Calculated properties

With r²SCAN, we obtain for tetragonal Na5WSbS8 (space group #81) a formation energy from the elements of -1.0 eV per atom.